First-principles data

formula; case; theory; remark; min E_seg vs. substitutional solute in bulk Cu (E_seg < 0: segregation favored) [eV]
Cl at the Σ11 (113)[1-10] symmetric tilt grain boundary in fcc Cu; one solute atom per 0.85 nm²; DFT (PBEsol); the same calculation in r2SCAN missed its lab check; -0.46
Al at the coincidence interface of Cu(111) with Si-terminated 3C-SiC(111); one solute atom per 0.72 nm², matched at 13:9 surface cells, rotated by 13.9°, SiC strained by -1.4% and -1.4%; DFT (r2SCAN); "not checked against measurements; an idealized interface, with no sites tried inside the SiC"; 0.03
Zr at the Cu(111)/bilayer graphene coincidence interface; one solute atom per 0.66 nm², matched at 12:13 surface cells, rotated by 16.1°, graphene strained by -1.5% and -1.5%; r2SCAN+rVV10; "not checked against measurements; an idealized interface, with no sites tried inside the graphene"; -1.14
Mg at the Cu/TaN coincidence phase boundary, (111) plane of Cu against the Ta-terminated (0001) plane of WC-type TaN; 1 solute per 0.66 nm², 4:3 surface unit cell match, twist angle 30°, TaN strain -0.6% and -0.6%; DFT (PBEsol); "not checked against measurements; an idealized interface, with no sites tried inside the TaN"; -0.03